DFT results

compound, system, theory, remark, result
a-InGaZnO (In:Ga:Zn = 1:1:4), "O atom (bonded to 1 In, 1 Ga and 2 Zn; 2.79 Å from the defect) at interstitial H (charge +1; as a hydroxyl; nearest metals Zn at 2.4 Å, Zn at 2.4 Å, Zn at 2.4 Å, Zn at 2.6 Å and In at 2.7 Å)", r²SCAN, such values missed their lab check; a learned potential made the glass; includes a lasting rearrangement of the glass, quadrupole coupling C_Q of ¹⁷O -3.44 MHz; field-gradient asymmetry η 0.64
non-crystalline Ga-Zn oxide of metal composition Ga:Zn = 1:5, "O atom (bonded to 4 Zn; 3.08 Å from the defect) at interstitial H (charge -1; as H on metal; nearest metals Zn at 1.6 Å, Zn at 1.7 Å, Zn at 2.4 Å, Zn at 2.4 Å and Zn at 3.0 Å)", HSE06 on r2SCAN geometries, "such values missed their lab check; a learned potential made the glass; usually not the lowest form at this charge; the sign means little, as η is near 1", quadrupole coupling C_Q of ¹⁷O 2.37 MHz